DFT results

monoclinic HfO2 [P21/c], C on O's site next to La on Hf's site, on the O site with 4 Hf neighbours at a mean 2.20 Å, net spin 1 μB at charge -2 and 0 μB at charge -3, in a metastable form at charge -3 by DD-r²SCAN (remark: the pair isn't bound at some charges; such barriers missed their lab check, and real ones can be far lower) -> Eb,n (classical, CC diagram, q = -2 before capture) 0.35 eV, Marcus activation energy for electron capture by the defect in charge state -2 0.31 eV